First-principles data

According to SevenNet-0 (machine-learned potential), CoPt6Si [P4/mmm] has a highest zone-centre vibration of the computed cell of 225.6 cm⁻¹.
At the DFT (PBE) level, CdO [Fm-3m] shows a highest zone-centre vibration of the computed cell of 421.0 cm⁻¹.
At the DFT (PBE) level, SrPbTi₂O₆ [No. 44] (+3% [001] uniaxial strain, lateral dimensions fixed) shows a highest zone-centre vibration of the computed cell of 782.5 cm⁻¹, an energy relative to the unstrained cell of 4.260 meV/atom and a uniaxial stress, positive in tension of 3.440 GPa.
At the DFT (PBE) level, ScIn₂AlN₄ [No. 5] shows a highest zone-centre vibration of the computed cell of 631.4 cm⁻¹, an energy relative to the Pmmm order of -28.97 meV/atom and a hole mass (harmonic mean over directions) of 0.747 m_e.
According to PET-OMat-S (machine-learned potential), MnPdNi2 [Pmmm] has a highest zone-centre vibration of the computed cell of 288.1 cm⁻¹.
At the MACE-MPA-0 (machine-learned potential) level, MnSe [I-4m2] (+1% biaxial strain in the (110) plane) shows a highest zone-centre vibration of the computed cell of 179.4 cm⁻¹.
According to MACE-MPA-0 (machine-learned potential), In3PSb2 [Cmcm] (remark: doubtful: the cells may differ in a second way, such as a distortion that only some of them made, so their differences needn't come from the stated change) has a highest zone-centre vibration of the computed cell of 270.1 cm⁻¹ and an energy relative to the I4/mmm order of -24.80 meV/atom.
At the PET-OMat-S (machine-learned potential) level, GeScBiTe₄ [No. 66] shows a highest zone-centre vibration of the computed cell of 225.9 cm⁻¹ and an energy relative to the I-4m2 order of -15.49 meV/atom.
According to EAM (force field), Cu [Fm-3m] has a highest zone-centre vibration of the computed cell of 278.2 cm⁻¹.
According to RPBE, a two-dimensional (2D) nanosheet of ZnO has a highest zone-centre vibration of the computed cell of 549.4 cm⁻¹.
According to DFT (PBE), MgO has a highest zone-centre vibration of the computed cell of 551.6 cm⁻¹.
According to rigid-ion Morse (force field), Sr₂ZrSnO₆ [No. 124] has a highest zone-centre vibration of the computed cell of 927.5 cm⁻¹ and an energy relative to the I4/m order of 1.501 meV/atom.
At the MACE-MPA-0 (machine-learned potential) level, ScPb₂TaO₆ [No. 44] (Pmm2 site ordering, fraction of unlike pairs = 100%) shows a highest zone-centre vibration of the computed cell of 774.5 cm⁻¹ and an energy relative to the Amm2 order of -18.30 meV/atom.
According to PET-OMat-S (machine-learned potential), CuAu-I-type MnPt (+3% equibiaxial strain in (001)) (remark: doubtful: it relaxed to a cell whose proportions differ from the given one's by over 8%) has a highest zone-centre vibration of the computed cell of 217.9 cm⁻¹, an energy relative to the unstrained cell of 8.372 meV/atom and a mean in-plane stress, positive in tension of 2.326 GPa.
According to DFT (PBE), NaCoO₂ [No. 12] (cell parameters taken from NaFeO₂) has a highest zone-centre vibration of the computed cell of 496.9 cm⁻¹.
At the SevenNet-l3i5+D3(BJ) (machine-learned potential) level, ordered GaTe₀.₅Se₀.₅ [No. 164] (P-3m1 site ordering, fraction of unlike pairs = 15%) shows a highest zone-centre vibration of the computed cell of 264.4 cm⁻¹ and an energy relative to the P-6m2 order with 30% unlike pairs of -3.056 meV/atom.
According to PET-OMAD-S (machine-learned potential), Sb [No. 141] has a highest zone-centre vibration of the computed cell of 95.59 cm⁻¹.
According to r²SCAN+rVV10, PbS [No. 62] (cell parameters taken from SnS) has a highest zone-centre vibration of the computed cell of 285.0 cm⁻¹.
At the DFT (LDA) level, a two-dimensional (2D) nanosheet of GeO shows a highest zone-centre vibration of the computed cell of 602.6 cm⁻¹.
At the DFT (PBE) level, SnO [No. 225] shows a highest zone-centre vibration of the computed cell of 303.1 cm⁻¹.
At the PET-OMat-S (machine-learned potential) level, Tl₂FeGeTe₄ [No. 121] shows a highest zone-centre vibration of the computed cell of 237.6 cm⁻¹.
According to PET-OMat-S (machine-learned potential), ordered W₀.₅Mo₀.₅O₃ [No. 63] (Cmcm site ordering, fraction of unlike pairs = 100%) has a highest zone-centre vibration of the computed cell of 989.1 cm⁻¹.
According to PET-OMat-S (machine-learned potential), MnGaTe2I [P2/m] has a highest zone-centre vibration of the computed cell of 187.8 cm⁻¹.
According to DFT (PBE), B2 NaCl [Pm-3m] has a highest zone-centre vibration of the computed cell of 79.89 cm⁻¹ and an energy relative to the rocksalt structure of 154.8 meV/atom.
At the PET-OMat-S (machine-learned potential) level, CdSn2Se2Te [C2] (C2 order with 50% unlike pairs) shows a highest zone-centre vibration of the computed cell of 135.1 cm⁻¹ and an energy relative to the Imm2 order of -1.800 meV/atom.
At the SevenNet-l3i5 (machine-learned potential) level, CaMgMnO₄ [No. 42] shows a highest zone-centre vibration of the computed cell of 830.9 cm⁻¹.
According to DFT (PBE), tetragonal AgTaO₃ has a highest zone-centre vibration of the computed cell of 846.3 cm⁻¹.
According to PET-OMat-S (machine-learned potential), NaTaO3 [R3c] has a highest zone-centre vibration of the computed cell of 926.5 cm⁻¹.
At the MACE-MPA-0 (machine-learned potential) level, ordered Hf₀.₂₅Zr₀.₇₅O₂ [No. 15] shows a highest zone-centre vibration of the computed cell of 682.6 cm⁻¹ and an energy relative to the P-4m2 order of -0.694 meV/atom.
According to SevenNet-l3i5 (machine-learned potential), Ni [I4/mmm] has a highest zone-centre vibration of the computed cell of 287.7 cm⁻¹.
According to PET-OMat-S (machine-learned potential), SiWO5 [Pm] has a highest zone-centre vibration of the computed cell of 1034 cm⁻¹.
At the DFT (PBE) level, cubic KNbO₃ shows a highest zone-centre vibration of the computed cell of 849.0 cm⁻¹.